Relaxed structures from a DFT study of SiHCl3 adsorbed on fluorinated bixbyite In2O3(111), with 3.4 bridging F per nm²

They can include metastable forms and reference structures, such as a clean host or a free molecule. Learned potentials proposed many of the starting structures, and made any amorphous part.

A slab (Cl3F12HIn48O66Si), relaxed in r2SCAN+rVV10 with the first 43 atoms held:
131
Lattice="14.3236 0 0 -7.1618 12.4046 0 0 0 30" pbc="T T F"
F 4.151 0.143 5.001
F 12.12 3.526 5
F 5.206 8.733 5
F -0.077 6.39 5.285
F 1.662 9.144 5.285
F -1.592 9.274 5.285
O 3.451 6.006 5.653
O -3.689 6.41 5.653
O 0.231 12.391 5.653
O 8.844 3.03 5.839
O 5.36 3.228 5.839
O 7.274 6.145 5.839
O 10.521 0.148 5.889
O 2.026 3.216 5.889
O 8.93 9.039 5.889
In -1.907 5.341 6.19
In 3.485 8.084 6.189
In -1.586 11.382 6.19
In 3.672 1.929 6.34
In 7.034 1.99 6.258
In 10.812 2.217 6.339
In 9.079 5.097 6.258
In 5.365 5.315 6.258
In 6.994 8.256 6.339
In -0.003 8.269 6.433
In 1.715 5.209 6.535
In -3.512 8.311 6.535
In 1.789 11.287 6.535
In 0.351 2.24 6.654
In -5.401 10.977 6.654
In 5.042 11.591 6.654
O 1.878 0.639 6.799
O 12.827 1.309 6.797
O 6.772 10.455 6.797
O -0.246 4.362 7.107
O 3.502 10.012 7.106
O -3.265 10.432 7.107
O 5.278 0.785 7.202
O 11.001 4.179 7.202
O 5.2 7.438 7.201
O -1.668 7.31 7.318
O 1.661 7.307 7.317
O -0.001 10.191 7.318
O 5.451 4.93 8.334
O 8.717 5.155 8.341
O 7.314 2.221 8.361
O 3.492 2.354 8.539
O 7.467 8.201 8.517
O 10.531 1.835 8.573
O 1.926 4.895 8.704
O -3.915 8.273 8.7
O 1.956 11.658 8.722
O 0.299 2.032 8.824
O -5.561 11.141 8.821
O 5.275 11.648 8.807
In 2.062 0.874 9.137
In 12.545 1.346 9.139
In 6.888 10.173 9.132
In 5.416 1.302 9.222
In 10.481 4.019 9.212
In 5.575 7.047 9.202
In 0.001 4.152 9.302
In -3.59 10.33 9.293
In 3.586 10.315 9.27
In 7.152 4.106 9.398
In 3.807 4.238 9.461
In 1.769 6.968 9.488
In 8.901 6.957 9.456
In -2.071 7.382 9.465
In 0.263 10.466 9.466
In 8.751 1.181 9.564
O -0.294 6.26 9.793
O 1.896 9.06 9.822
O -1.623 9.526 9.775
O -1.922 3.393 9.914
O 5.213 9.016 9.897
O -3.261 12.376 9.916
O 10.828 5.908 10.116
O 3.745 6.449 10.098
O 6.879 0.044 10.162
O 8.883 3.267 10.449
O 7.022 6.021 10.36
O 5.596 3.042 10.451
O 12.674 0.948 11.265
O 1.648 0.979 11.267
O 7.184 10.475 11.27
O 3.734 10.714 11.358
O 0.253 3.95 11.5
O 3.265 4.138 11.453
O 9.024 7.455 11.468
O -3.935 10.207 11.463
O 9.027 0.838 11.688
O 1.468 7.056 11.845
O -1.898 7.6 11.796
O 0.3 10.161 11.809
In -0.337 6.05 11.984
In -1.857 9.648 11.962
In -1.667 3.054 12.074
In 2.155 9.278 12.071
In 5.391 9.408 12.058
In -7.155 12.397 12.133
In -3.71 12.365 12.077
In 3.43 6.158 12.289
In 10.649 6.33 12.31
In 0.097 12.244 12.318
In 10.893 0.131 12.429
In 1.862 2.941 12.446
In 7.277 6.307 12.443
In 8.743 9.292 12.427
In 9.056 2.963 12.539
In 5.069 3.343 12.496
O -2.017 5.048 12.737
O 5.392 5.408 12.744
O 3.795 8.218 12.739
O -1.876 11.58 12.723
O 8.949 5.041 12.876
O 3.621 1.866 12.979
O 6.864 2.16 13.008
O 10.972 2.207 12.981
O 6.937 8.325 13.005
F 0.044 1.891 13.304
F -5.542 11.434 13.299
F 5.536 11.498 13.307
F 2.384 11.157 13.485
F 2.132 4.785 13.621
F -4.081 8.179 13.598
H 7.553 0.293 14.174
Si 6.89 1.701 14.631
Cl 5.805 3.523 15.197
Cl 8.773 2.304 15.346
Cl 5.708 0.53 15.852

A slab (Cl3F12HIn48O66Si), relaxed in r2SCAN+rVV10 with the first 43 atoms held:
131
Lattice="14.3236 0 0 -7.1618 12.4046 0 0 0 30" pbc="T T F"
F 4.151 0.143 5.001
F 12.12 3.526 5
F 5.206 8.733 5
F -0.077 6.39 5.285
F 1.662 9.144 5.285
F -1.592 9.274 5.285
O 3.451 6.006 5.653
O -3.689 6.41 5.653
O 0.231 12.391 5.653
O 8.844 3.03 5.839
O 5.36 3.228 5.839
O 7.274 6.145 5.839
O 10.521 0.148 5.889
O 2.026 3.216 5.889
O 8.93 9.039 5.889
In -1.907 5.341 6.19
In 3.485 8.084 6.189
In -1.586 11.382 6.19
In 3.672 1.929 6.34
In 7.034 1.99 6.258
In 10.812 2.217 6.339
In 9.079 5.097 6.258
In 5.365 5.315 6.258
In 6.994 8.256 6.339
In -0.003 8.269 6.433
In 1.715 5.209 6.535
In -3.512 8.311 6.535
In 1.789 11.287 6.535
In 0.351 2.24 6.654
In -5.401 10.977 6.654
In 5.042 11.591 6.654
O 1.878 0.639 6.799
O 12.827 1.309 6.797
O 6.772 10.455 6.797
O -0.246 4.362 7.107
O 3.502 10.012 7.106
O -3.265 10.432 7.107
O 5.278 0.785 7.202
O 11.001 4.179 7.202
O 5.2 7.438 7.201
O -1.668 7.31 7.318
O 1.661 7.307 7.317
O -0.001 10.191 7.318
O 7.305 2.241 8.328
O 5.443 4.947 8.325
O 8.711 5.21 8.32
O 10.555 1.844 8.525
O 3.478 2.325 8.546
O 7.446 8.217 8.525
O 1.937 4.869 8.699
O -3.906 8.303 8.716
O 1.955 11.65 8.705
O 0.3 2.013 8.837
O -5.543 11.134 8.844
O 5.256 11.65 8.829
In 12.539 1.352 9.144
In 6.877 10.179 9.142
In 2.064 0.859 9.174
In 5.411 1.287 9.216
In 10.497 4.047 9.204
In 5.558 7.062 9.206
In 0.003 4.134 9.306
In -3.568 10.338 9.337
In 3.565 10.335 9.307
In 8.761 1.215 9.45
In 7.159 4.138 9.358
In 3.819 4.217 9.459
In 1.778 6.923 9.468
In 8.896 6.984 9.454
In -2.067 7.386 9.471
In 0.263 10.5 9.475
O -0.291 6.24 9.773
O 1.881 9.027 9.786
O -1.609 9.546 9.821
O -1.924 3.391 9.927
O 5.17 9.034 9.913
O -3.249 12.369 9.999
O 10.819 5.924 10.108
O 3.752 6.427 10.122
O 6.865 0.062 10.163
O 5.594 3.056 10.364
O 8.884 3.329 10.368
O 6.994 6.035 10.373
O 1.656 0.945 11.323
O 12.645 0.958 11.283
O 7.153 10.463 11.264
O 9.177 0.86 11.438
O 9.027 7.504 11.444
O 0.261 3.928 11.503
O 3.323 4.093 11.458
O 3.622 10.658 11.497
O -3.828 10.242 11.62
O -1.899 7.571 11.744
O 1.469 6.985 11.826
O 0.369 10.258 11.786
In -0.357 6.02 11.965
In 2.095 9.1 11.973
In -1.734 9.62 12.023
In -1.696 3.056 12.101
In 5.353 9.388 12.08
In 7.128 12.388 12.144
In -3.707 12.343 12.172
In 7.424 0.042 12.307
In 3.488 6.057 12.319
In 10.639 6.338 12.308
In 10.871 0.181 12.435
In 1.899 2.929 12.435
In 5.259 3.191 12.437
In 8.99 2.978 12.45
In 7.276 6.29 12.452
In 8.733 9.288 12.465
O -2.025 5.043 12.745
O 3.775 8.133 12.739
O 7.08 2.134 12.834
O 8.958 5.064 12.858
O 5.459 5.25 12.865
O 3.7 1.861 12.954
O 10.903 2.258 13.01
O 6.905 8.3 13
O -1.709 11.638 12.963
F 0.042 1.892 13.305
F -5.74 11.334 13.334
F 5.479 11.501 13.314
F 2.166 4.748 13.631
F -4.169 8.087 13.64
F 2.014 11.88 13.608
Cl -1.157 9.363 14.548
H 6.809 0.078 14.623
Si -1.487 11.521 14.766
Cl -3.525 11.909 15.048
Cl -1.083 11.387 16.85

A slab (Cl3F12HIn48O66Si), relaxed in r2SCAN+rVV10 with the first 43 atoms held:
131
Lattice="14.3236 0 0 -7.1618 12.4046 0 0 0 30" pbc="T T F"
F 4.151 0.143 5.001
F 12.12 3.526 5
F 5.206 8.733 5
F -0.077 6.39 5.285
F 1.662 9.144 5.285
F -1.592 9.274 5.285
O 3.451 6.006 5.653
O -3.689 6.41 5.653
O 0.231 12.391 5.653
O 8.844 3.03 5.839
O 5.36 3.228 5.839
O 7.274 6.145 5.839
O 10.521 0.148 5.889
O 2.026 3.216 5.889
O 8.93 9.039 5.889
In -1.907 5.341 6.19
In 3.485 8.084 6.189
In -1.586 11.382 6.19
In 3.672 1.929 6.34
In 7.034 1.99 6.258
In 10.812 2.217 6.339
In 9.079 5.097 6.258
In 5.365 5.315 6.258
In 6.994 8.256 6.339
In -0.003 8.269 6.433
In 1.715 5.209 6.535
In -3.512 8.311 6.535
In 1.789 11.287 6.535
In 0.351 2.24 6.654
In -5.401 10.977 6.654
In 5.042 11.591 6.654
O 1.878 0.639 6.799
O 12.827 1.309 6.797
O 6.772 10.455 6.797
O -0.246 4.362 7.107
O 3.502 10.012 7.106
O -3.265 10.432 7.107
O 5.278 0.785 7.202
O 11.001 4.179 7.202
O 5.2 7.438 7.201
O -1.668 7.31 7.318
O 1.661 7.307 7.317
O -0.001 10.191 7.318
O 7.309 2.257 8.324
O 5.468 4.966 8.339
O 8.72 5.236 8.335
O 10.541 1.838 8.526
O 3.489 2.345 8.535
O 7.458 8.218 8.563
O 1.95 4.873 8.7
O -3.915 8.289 8.732
O 1.962 11.642 8.704
O 0.29 2.02 8.822
O -5.561 11.132 8.836
O 5.253 11.652 8.827
In 2.062 0.872 9.144
In 12.532 1.357 9.132
In 6.869 10.191 9.133
In 5.416 1.292 9.21
In 10.48 4.027 9.191
In 5.582 7.071 9.212
In 0.006 4.137 9.302
In -3.577 10.332 9.332
In 3.559 10.336 9.304
In 7.174 4.147 9.367
In 8.743 1.199 9.459
In 3.836 4.223 9.463
In 1.791 6.92 9.467
In 8.911 6.999 9.544
In -2.056 7.404 9.479
In 0.258 10.489 9.476
O -0.288 6.241 9.764
O 1.885 9.023 9.785
O -1.615 9.549 9.811
O -1.931 3.396 9.921
O 5.172 9.048 9.917
O -3.271 12.37 9.934
O 6.876 0.055 10.111
O 10.815 5.908 10.097
O 3.777 6.432 10.126
O 5.61 3.054 10.378
O 8.883 3.316 10.377
O 7.052 6.069 10.403
O 1.655 1.007 11.265
O 12.624 0.953 11.266
O 7.138 10.507 11.277
O 9.108 0.835 11.462
O 0.277 3.931 11.48
O 3.35 4.091 11.464
O 3.603 10.662 11.505
O 9.14 7.496 11.643
O -3.907 10.199 11.573
O -1.901 7.571 11.728
O 1.491 6.967 11.805
O 0.367 10.209 11.817
In -0.339 6.025 11.955
In 2.086 9.082 11.976
In -1.755 9.649 12.033
In -0.023 0.045 12.12
In -1.685 3.022 12.085
In 5.314 9.409 12.078
In -3.673 12.362 12.103
In 10.689 6.148 12.249
In 7.311 0.002 12.317
In 3.505 6.056 12.322
In 10.822 0.174 12.447
In 1.903 2.939 12.424
In 8.643 9.382 12.407
In 8.945 2.909 12.456
In 5.238 3.164 12.461
In 7.289 6.27 12.493
O -1.788 11.643 12.698
O -1.962 4.99 12.755
O 3.765 8.133 12.757
O 7.037 2.101 12.878
O 8.95 4.996 12.862
O 5.471 5.238 12.879
O 6.871 8.302 12.937
O 3.656 1.856 13.005
O 10.89 2.244 12.996
F 0.007 1.919 13.295
F 5.487 11.516 13.298
F -5.597 11.571 13.269
F 2.166 4.769 13.622
F 1.944 11.907 13.635
F -3.521 7.333 14.12
Cl -1.366 8.902 14.668
Cl -4.962 9.37 15.015
Si -3.209 8.233 15.575
H -3.24 6.968 16.316
Cl -2.925 9.446 17.279

A slab (Cl3F12HIn48O66Si), relaxed in r2SCAN+rVV10 with the first 43 atoms held:
131
Lattice="14.3236 0 0 -7.1618 12.4046 0 0 0 30" pbc="T T F"
F 4.151 0.143 5.001
F 12.12 3.526 5
F 5.206 8.733 5
F -0.077 6.39 5.285
F 1.662 9.144 5.285
F -1.592 9.274 5.285
O 3.451 6.006 5.653
O -3.689 6.41 5.653
O 0.231 12.391 5.653
O 8.844 3.03 5.839
O 5.36 3.228 5.839
O 7.274 6.145 5.839
O 10.521 0.148 5.889
O 2.026 3.216 5.889
O 8.93 9.039 5.889
In -1.907 5.341 6.19
In 3.485 8.084 6.189
In -1.586 11.382 6.19
In 3.672 1.929 6.34
In 7.034 1.99 6.258
In 10.812 2.217 6.339
In 9.079 5.097 6.258
In 5.365 5.315 6.258
In 6.994 8.256 6.339
In -0.003 8.269 6.433
In 1.715 5.209 6.535
In -3.512 8.311 6.535
In 1.789 11.287 6.535
In 0.351 2.24 6.654
In -5.401 10.977 6.654
In 5.042 11.591 6.654
O 1.878 0.639 6.799
O 12.827 1.309 6.797
O 6.772 10.455 6.797
O -0.246 4.362 7.107
O 3.502 10.012 7.106
O -3.265 10.432 7.107
O 5.278 0.785 7.202
O 11.001 4.179 7.202
O 5.2 7.438 7.201
O -1.668 7.31 7.318
O 1.661 7.307 7.317
O -0.001 10.191 7.318
O 7.313 2.25 8.326
O 5.45 4.945 8.326
O 8.717 5.211 8.327
O 10.554 1.845 8.534
O 3.478 2.337 8.534
O 7.444 8.219 8.535
O 1.931 4.874 8.708
O -3.912 8.291 8.706
O 1.972 11.642 8.708
O 0.294 2.024 8.836
O -5.562 11.136 8.834
O 5.258 11.648 8.835
In 2.059 0.866 9.153
In 5.418 1.288 9.206
In 12.54 1.352 9.15
In 10.496 4.052 9.207
In 5.565 7.066 9.205
In 6.878 10.185 9.152
In 0 4.143 9.319
In -3.581 10.331 9.312
In 3.57 10.332 9.318
In 7.16 4.135 9.367
In 8.757 1.205 9.457
In 3.823 4.213 9.455
In 1.78 6.922 9.474
In 8.898 6.984 9.46
In -2.06 7.397 9.473
In 0.276 10.488 9.475
O -0.293 6.252 9.803
O 1.899 9.018 9.798
O -1.606 9.534 9.785
O -1.925 3.395 9.927
O 5.181 9.04 9.931
O -3.262 12.371 9.931
O 6.876 0.054 10.117
O 10.837 5.937 10.119
O 3.763 6.417 10.115
O 5.597 3.043 10.377
O 8.887 3.33 10.379
O 6.991 6.033 10.38
O 1.662 0.961 11.297
O 12.652 0.958 11.296
O 7.162 10.477 11.298
O 9.128 0.847 11.456
O 0.252 3.936 11.534
O 3.325 4.07 11.455
O 9.019 7.481 11.461
O -3.886 10.214 11.519
O 3.622 10.654 11.533
O 1.5 6.96 11.843
O -1.878 7.63 11.823
O 0.381 10.228 11.789
In -0.357 6.04 12.002
In 2.105 9.077 11.999
In -1.755 9.691 11.971
In -1.713 3.057 12.092
In 5.366 9.394 12.097
In -3.661 12.344 12.097
In 7.158 12.402 12.165
In 7.328 0.018 12.306
In 3.519 6.039 12.294
In 10.635 6.345 12.312
In 10.84 0.184 12.439
In 1.898 2.913 12.439
In 8.743 9.297 12.444
In 8.961 2.956 12.457
In 5.239 3.159 12.455
In 7.278 6.283 12.458
O -2.053 5.045 12.725
O 3.812 8.108 12.741
O -1.773 11.624 12.753
O 7.054 2.116 12.871
O 8.954 5.051 12.876
O 5.466 5.228 12.877
O 3.67 1.835 13.004
O 10.89 2.252 13.011
O 6.924 8.305 13.016
F 0.062 1.876 13.332
F -5.562 11.408 13.329
F 5.499 11.518 13.331
F -4.147 8.131 13.644
F 2.232 4.71 13.668
F 1.94 11.963 13.653
Cl -0.289 6.434 14.944
Cl 1.339 9.314 14.858
H 2.612 6.724 15.071
Si 1.414 7.39 15.574
Cl 1.393 7.455 17.59

A slab (Cl3F12HIn48O66Si), relaxed in r2SCAN+rVV10 with the first 43 atoms held:
131
Lattice="14.3236 0 0 -7.1618 12.4046 0 0 0 30" pbc="T T F"
F 4.151 0.143 5.001
F 12.12 3.526 5
F 5.206 8.733 5
F -0.077 6.39 5.285
F 1.662 9.144 5.285
F -1.592 9.274 5.285
O 3.451 6.006 5.653
O -3.689 6.41 5.653
O 0.231 12.391 5.653
O 8.844 3.03 5.839
O 5.36 3.228 5.839
O 7.274 6.145 5.839
O 10.521 0.148 5.889
O 2.026 3.216 5.889
O 8.93 9.039 5.889
In -1.907 5.341 6.19
In 3.485 8.084 6.189
In -1.586 11.382 6.19
In 3.672 1.929 6.34
In 7.034 1.99 6.258
In 10.812 2.217 6.339
In 9.079 5.097 6.258
In 5.365 5.315 6.258
In 6.994 8.256 6.339
In -0.003 8.269 6.433
In 1.715 5.209 6.535
In -3.512 8.311 6.535
In 1.789 11.287 6.535
In 0.351 2.24 6.654
In -5.401 10.977 6.654
In 5.042 11.591 6.654
O 1.878 0.639 6.799
O 12.827 1.309 6.797
O 6.772 10.455 6.797
O -0.246 4.362 7.107
O 3.502 10.012 7.106
O -3.265 10.432 7.107
O 5.278 0.785 7.202
O 11.001 4.179 7.202
O 5.2 7.438 7.201
O -1.668 7.31 7.318
O 1.661 7.307 7.317
O -0.001 10.191 7.318
O 7.29 2.266 8.357
O 5.459 4.96 8.366
O 8.736 5.238 8.36
O 10.531 1.849 8.543
O 3.48 2.348 8.585
O 7.47 8.217 8.575
O -3.911 8.275 8.739
O 1.952 11.647 8.71
O 0.292 2.021 8.846
O 1.924 4.889 8.754
O -5.547 11.116 8.845
O 5.238 11.651 8.827
In 2.054 0.851 9.142
In 12.532 1.349 9.13
In 6.853 10.2 9.093
In 5.406 1.309 9.215
In 10.477 4.018 9.189
In 5.615 7.076 9.194
In -0.011 4.139 9.318
In -3.559 10.322 9.303
In 3.556 10.331 9.3
In 7.162 4.158 9.392
In -2.052 7.347 9.383
In 8.736 1.197 9.46
In 3.811 4.223 9.539
In 1.783 6.935 9.476
In 0.264 10.483 9.463
In 8.914 7 9.555
O 1.879 9.026 9.81
O -1.936 3.395 9.934
O -0.33 6.265 9.916
O 5.171 9.042 9.93
O -1.601 9.418 9.883
O -3.255 12.345 9.95
O 6.84 0.035 10.138
O 10.854 5.932 10.135
O 3.812 6.432 10.094
O 5.556 3.088 10.428
O 8.883 3.365 10.425
O 7.08 6.096 10.447
O 7.125 10.524 11.23
O 1.659 0.927 11.307
O 12.612 0.932 11.279
O 9.093 0.854 11.47
O 0.277 3.871 11.535
O 3.585 10.676 11.506
O 3.269 4.19 11.639
O -3.852 10.177 11.585
O 9.232 7.467 11.734
O 1.591 6.951 11.793
O 0.373 10.246 11.812
In 2.089 9.099 12.008
In -1.711 9.789 11.998
In -1.705 2.986 12.085
In -0.2 5.918 12.088
In 5.33 9.458 12.078
In -3.65 12.352 12.105
In 14.282 0.011 12.16
In 3.669 6.196 12.219
In 7.312 0.029 12.341
In 10.585 5.948 12.251
F -1.769 7.689 12.274
In 8.626 9.407 12.269
In 10.811 0.173 12.45
In 1.885 2.818 12.438
In 8.922 2.878 12.488
In 5.231 3.182 12.518
In 7.285 6.294 12.543
O -1.996 5.001 12.681
O 3.808 8.202 12.809
O -1.782 11.671 12.833
O 7.016 2.102 12.923
O 5.485 5.266 12.927
O 6.925 8.344 12.947
O 3.677 1.831 13
O 10.879 2.24 13.026
O 8.884 4.959 12.982
F -0.022 1.836 13.337
F -5.622 11.377 13.328
F 5.488 11.469 13.32
F 1.93 11.913 13.655
F 1.808 4.092 14.199
H 1.077 4.986 14.321
O 0.347 5.9 14.254
Cl 0.407 8.843 14.781
Si -0.097 6.935 15.386
Cl -2.118 6.943 15.637
Cl 0.813 6.547 17.141
